With HSE06 on r2SCAN+rVV10 geometries, we obtain for a 4 ML WS2 film with layer sequence (AbA)(CaC)(BcB)(CbC) (site order: bottom to top, uppercase = anion) (remark: not checked against measurements) a valence band edge Ev at the zone centre relative to the vacuum above the top surface of -5.520 eV, a VBM weight on layer 1 from the bottom of 17 %, a VBM weight on layer 2 from the bottom of 46 %, a VBM weight on layer 3 from the bottom of 31 %, a VBM weight on layer 4 from the bottom of 6 % and a K-point conduction-band minimum (CBM) measured from the upper-surface vacuum level of -3.804 eV. With DFT-LDA, we obtain for a WS2/MoS2/WS2 van der Waals heterostructure with the bottom-to-top stacking sequence AbA/BcB/CaC (stacking sequence read from the bottom up, capital letters denote anions, lattice-matched by strain) (remark: not checked against measurements) a VB edge position relative to E_vac on the upper side of -5.480 eV and an E_CBM − E_vac (top side) of -4.455 eV. With DFT-LDA, we obtain for a bilayer of α-In2Se3 (fourfold side down) on α-In2Se3 (fourfold side up) in AcBbA BaAcB stacking (site order: bottom to top, uppercase = anion) (remark: not checked against measurements) a VB edge position relative to E_vac on the upper side of -6.479 eV and an E_CBM − E_vac (top side) of -5.993 eV. Calculations on a 5-layer stack of MoS2 in AbA BcB CaC BcB CaC stacking (site order: bottom to top, uppercase = anion) with DFT-LDA (remark: not checked against measurements) yield a VB edge position relative to E_vac on the upper side of -5.460 eV and an E_CBM − E_vac (top side) of -4.659 eV. Calculations on a 4-layer stack of H-MoTe2 in AbA BcB CaC AbA stacking (site order: bottom to top, uppercase = anion) with rev-vdW-DF2 (remark: not checked against measurements) yield a VB edge position relative to E_vac on the upper side of -5.063 eV and an E_CBM − E_vac (top side) of -4.248 eV. With DFT-LDA, we obtain for 4L-WSe2 (AbA BcB AbA BaB) (site order: bottom to top, uppercase = anion) (remark: not checked against measurements) a VB edge position relative to E_vac on the upper side of -5.053 eV and an E_CBM − E_vac (top side) of -4.052 eV. Calculations on a 5-layer stack of BN in Ab Bc Ca Ac Ca stacking (site order: bottom to top, uppercase = anion) with rev-vdW-DF2 (remark: not checked against measurements) yield a VB edge position relative to E_vac on the upper side of -5.758 eV and an E_CBM − E_vac (top side) of -1.809 eV. With DFT-LDA, we obtain for a 3-layer stack of InSe in AbbA BccB AbbA stacking (site order: bottom to top, uppercase = anion) (remark: not checked against measurements) a VB edge position relative to E_vac on the upper side of -5.619 eV and an E_CBM − E_vac (top side) of -4.819 eV. With DFT-LDA, we obtain for AbA-BcB-CbC-stacked 3-layer MoSe2 (site order: bottom to top, uppercase = anion) (remark: not checked against measurements) a VB edge position relative to E_vac on the upper side of -5.241 eV and an E_CBM − E_vac (top side) of -4.318 eV.